Computed values

When wurtzite-structure ZnO with 25% of its cation sites occupied by Mg (fully relaxed, single Zn$_{36}$Mg$_{12}$O$_{48}$ SQS) is calculated with r2SCAN (remark: not checked against measurements), the piezoelectrically stiffened longitudinal sound velocity along the c axis is 6.74 km/s.

We ran HSE06 on wurtzite GaN with Zn on 16.7% of the cation sites and Hf on 16.7% of the cation sites (stress-free, one quasi-random Ga32Zn8Hf8N48 cell) (remark: not checked against measurements) and found that its piezoelectrically stiffened longitudinal sound velocity along the c axis is 6.47 km/s.

When wurtzite-structure AlN with 16.7% of its cation sites occupied by Sb (fully relaxed, single Al$_{40}$Sb$_8$N$_{48}$ SQS) is calculated with LDA (remark: the gap is narrow, which makes responses unsure), the piezoelectrically stiffened longitudinal sound velocity along the c axis is 8.74 km/s.

We ran PBEsol on columnar-ordered Sc-substituted wurtzite GaN (Sc on 25% of cation sites, filled columns parallel to the c axis) (fully relaxed Ga$_{36}$Sc$_{12}$N$_{48}$ supercell) (remark: not checked against measurements) and found that its piezoelectrically stiffened longitudinal sound velocity along the c axis is 7.32 km/s.

We ran r²SCAN+rVV10 on wurtzite-structure Al$_{0.67}$Sc$_{0.33}$N with 16.7% of its cation sites occupied by B ((0001) film, ε$_{xx}$ = ε$_{yy}$ = -1%, single SQS cell (Al$_{24}$Sc$_{16}$B$_8$N$_{48}$)) (remark: not checked against measurements) and found that its piezoelectrically stiffened longitudinal sound velocity along the c axis is 8.71 km/s.

When wz-Al$_{0.67}$Sc$_{0.33}$N with Hf and compensating vacancies on 12.5% and 4.17% of the cation lattice sites, respectively (fully relaxed, single Al$_{24}$Sc$_{16}$Hf$_6$N$_{48}$ SQS) is calculated with HSE06, the piezoelectrically stiffened longitudinal sound velocity along the c axis is 7.22 km/s.

When wurtzite-structure AlN containing 16.7 at.% zinc and 16.7 at.% hafnium relative to total cations ((0001) film, ε$_{xx}$ = ε$_{yy}$ = +1%, single SQS cell (Al$_{32}$Zn$_8$Hf$_8$N$_{48}$)) is calculated with LDA (remark: not checked against measurements), the piezoelectrically stiffened longitudinal sound velocity along the c axis is 7.27 km/s.

We ran r²SCAN+rVV10 on wurtzite-structure Al$_{0.75}$Sc$_{0.25}$N with 16.7% of its cation sites occupied by La ((0001) film, ε$_{xx}$ = ε$_{yy}$ = +3%, single SQS cell (Al$_{28}$Sc$_{12}$La$_8$N$_{48}$)) (remark: not checked against measurements) and found that its piezoelectrically stiffened longitudinal sound velocity along the c axis is 7.34 km/s.

When wurtzite-structure AlN with 6.25% of its cation sites occupied by B (fully relaxed, single Al$_{45}$B$_3$N$_{48}$ SQS) is calculated with HSE06, the piezoelectrically stiffened longitudinal sound velocity along the c axis is 11.27 km/s.

We ran r²SCAN+rVV10 on wurtzite-structure AlN with 25% of its cation sites occupied by Lu (fully relaxed, single Al$_{36}$Lu$_{12}$N$_{48}$ SQS) and found that its piezoelectrically stiffened longitudinal sound velocity along the c axis is 7.37 km/s.

When wurtzite AlN with Y on 4.17% of the cation sites (stress-free, one quasi-random Al46Y2N48 cell) is calculated with PBEsol, the piezoelectrically stiffened longitudinal sound velocity along the c axis is 10.28 km/s.

We ran r²SCAN+rVV10 on indium-doped wurtzite AlN (25% of cation sites) with dopants only in alternate basal planes (fully relaxed Al$_{36}$In$_{12}$N$_{48}$ supercell) and found that its piezoelectrically stiffened longitudinal sound velocity along the c axis is 9.12 km/s.

When wurtzite Al0.67Sc0.33N with Ga on 33.3% of the cation sites (stress-free, one quasi-random Sc16Al16Ga16N48 cell) is calculated with r2SCAN, the piezoelectrically stiffened longitudinal sound velocity along the c axis is 7.84 km/s.

When wurtzite-structure GaN containing 4.17 at.% calcium and 2.08 at.% niobium relative to total cations (fully relaxed, single Ga$_{45}$Ca$_2$NbN$_{48}$ SQS) is calculated with r²SCAN+rVV10 (remark: not checked against measurements), the piezoelectrically stiffened longitudinal sound velocity along the c axis is 7.81 km/s.

We ran r²SCAN+rVV10 on wurtzite-structure AlN containing 16.7 at.% calcium and 16.7 at.% zirconium relative to total cations ((0001) film, ε$_{xx}$ = ε$_{yy}$ = +1%, single SQS cell (Al$_{32}$Ca$_8$Zr$_8$N$_{48}$)) (remark: not checked against measurements) and found that its piezoelectrically stiffened longitudinal sound velocity along the c axis is 8.05 km/s.

We ran HSE06 on wurtzite AlN with Li on 8.33% of the cation sites and Ta on 8.33% of the cation sites (stress-free, one quasi-random Al40Li4Ta4N48 cell) and found that its piezoelectrically stiffened longitudinal sound velocity along the c axis is 8.31 km/s.